DFT results

- CsKNaP [P-3m1], neutral K vacancy, 32-atom cell: mBEEF net magnetic moment of the simulation cell (spin only) 1 Bohr magnetons, highest spin magnetic moment among all atomic sites 0.167 Bohr magnetons
- MnCoPt2Ni2 intermetallic [No. 10], (001) surface, 12.7 Å thick layer: r2SCAN D(E) averaged from about 0.2 eV below to about 0.2 eV above EF 0.590 states/eV per atom, spin polarization near EF -40.85 %, highest spin magnetic moment among all atomic sites 3.813 Bohr magnetons
- BaPbTiNbO6 [No. 139]: PBEsol+DMFT largest paramagnetic-state d-shell local moment at long times 0.168 Bohr magnetons, maximum equal-time d-shell moment 1.455 Bohr magnetons, quasi-particle mass in units of the bare band mass 1.226
- Na2SiTeO6 [No. 146], substitutional Cl on the O site (4-fold site), 1 out of 24: r2SCAN+rVV10 net magnetic moment of the simulation cell (spin only) 1 Bohr magnetons, highest spin magnetic moment among all atomic sites 0.156 Bohr magnetons
- BaCaZnSb2 [Cmc21], Ge substituting for Sb (8-fold site), 1 in 12: PBEsol (remark: doubtful) energy of substitution 1.1 eV
- Cr5Ir intermetallic [No. 123], substitutional Fe on the Ir site, 1 out of 4: r2SCAN (remark: doubtful) lattice constant a 2.966 Å, cell length c 8.905 Å, doped-site bond distance d_avg, averaged over the 14 nearest neighbours 2.722 Å, relative change in mean atomic volume -0.804 %
- Li2CrF6 [P42/mnm], Zn substituting for Li, 1 in 8: r2SCAN+rVV10 energy of substitution 0.4 eV
- barium ruthenium phosphide BaRuP [No. 129], (101) surface, 11.2 Å thick layer: MACE-MPA-0 (machine-learned potential) surface formation energy 0.7 J m-2